- wurtzite AlN, complex of substitutional Hf on the Al site and substitutional Hf on the Al site, charge -1, spin 1/2, about Cs symmetry, nucleus: Al with 4 N at 1.83 to 1.91 Å, 3.01 Å from the atom with the most spin: DD-PBE0 on HSE06 geometries aluminum-27 nuclear quadrupole coupling eQV_zz/h -2.76 MHz, spin density integrated over the atom's Voronoi cell 0.044 electrons
- α-Al2O3, complex of substitutional Ca on the Al site and substitutional C on the Al site, charge -3, spin 1/2, about C1 symmetry, nucleus: Al with 6 O at 1.81 to 2.04 Å, 2.78 Å from the atom with the most spin: DD-PBE0 on HSE06 geometries aluminum-27 nuclear quadrupole coupling eQV_zz/h -3.33 MHz, spin density integrated over the atom's Voronoi cell 0.010 electrons